Calculated properties

* GaGeO3 (#162): r2SCAN magnetization M 0.00 μB per atom
* eta-AuSn4 (#68): r2SCAN magnetization M 0.00 μB per atom
* MnAg3 (#74): r2SCAN magnetization M 0.00 μB per atom
* ZnGeSb2 (#112): r2SCAN+rVV10 magnetization M 0.00 μB per atom
* phosphonium bromide (PH4Br) (#129): r2SCAN+rVV10 magnetization M 0.00 μB per atom
* strontium tantalum oxynitride (SrTaO2N) (#9): r2SCANh magnetization M 0.00 μB per atom
* Ca3B7C13 (#25): PBEsol magnetization M 0.00 μB per atom
* TiNbO3N (#12): r2SCAN+U magnetization M 0.00 μB per atom
* YAg3OBr4 (P4/nmm): r2SCAN magnetization M 0.00 μB per atom
* ErWB4 (P6/mmm): r2SCAN (remark: 4f moments left out) magnetization M 0.00 μB per atom
* InAl3As4 (#121): r2SCAN+rVV10 magnetization M 0.00 μB per atom
* rhodium diphosphide (RhP2) (#205): optB86b-vdW magnetization M 0.00 μB per atom